- Hf2ZrCo9 (R-3m): PET-OMat-S (machine-learned potential) modulus of rigidity (Hill average) 75.47 GPa, VRH Young's modulus 196.4 GPa, elastic stiffness coefficient c$_{11}$ 270.6 GPa, elastic stiffness coefficient c$_{12}$ 122.2 GPa, elastic stiffness coefficient c$_{13}$ 101.4 GPa, elastic stiffness coefficient c$_{33}$ 288.4 GPa